Simulation summary

Mn substituting for Al at the Σ5 (310)[001] symmetric tilt grain boundary in CsCl-type NiAl, substituting for Al 1.9 Å from the boundary plane, one solute atom per 0.78 nm² / DFT-r2SCAN (remark: not checked against measurements) / segregation energy from a substitutional site in bulk NiAl (negative if bound): -0.06 eV